WCl5* + Si* → WCl4* + SiCl* on W(110) by RPBE//rev-vdW-DF2 (remark: a lower minimum lies just before the saddle; only an estimate, as no saddle converged) → activation barrier from the separately adsorbed reactants 0.88 eV
amorphous HfOF2, reaction Hf* + 4 F* + 3 SiCl4(g) → Hf vacancy + HfFCl3(g) + 3 SiFCl3(g) at a top Hf atom (originally bonded to 6 F), 1.39 nm² cell by rev-vdW-DF2//r2SCAN+rVV10 (remark: r2SCAN+rVV10 missed its lab check on which materials etch; one site of one small amorphous model) → overall reaction energy per atom removed 1.44 eV